{"formula": "rhombohedral lithium metaniobate", "sg": "R-3c, rhombohedral", "experiment": "LiNbO3 (R3c): density 4.7 g/cm³ (single crystal, Li-deficient)", "xc": "PBE", "ρ [g/cc]": 4.10, "energy above the convex hull of competing phases [meV per atom]": 50, "cohesive energy [eV per atom]": 6.12}
{"formula": "tetragonal lanthanum orthovanadate", "xc": "r2SCAN+U", "ρ [g/cc]": 4.62, "energy above the convex hull of competing phases [meV per atom]": -170}